Computed values

According to SOGGA, In2SnS (space group I-42d) ((001)-plane biaxial strain: +1.5%) (remark: without LO-TO splitting) has a maximum zone-center phonon frequency (no LO-TO splitting) of 229 cm⁻¹. According to SevenNet-0 (machine-learned potential), MoPt3 (space group Pmmn) (remark: without LO-TO splitting) has a maximum zone-center phonon frequency (no LO-TO splitting) of 147 cm⁻¹. According to PET-OMAD-S (machine-learned potential), Li2MgZnAs2 (space group P-4m2) (remark: without LO-TO splitting) has a maximum zone-center phonon frequency (no LO-TO splitting) of 351 cm⁻¹. According to SG4, BaSrTe2 (space group R-3m) (ε_[11-20] = +3%, uniaxial) (remark: without LO-TO splitting) has a maximum zone-center phonon frequency (no LO-TO splitting) of 131 cm⁻¹.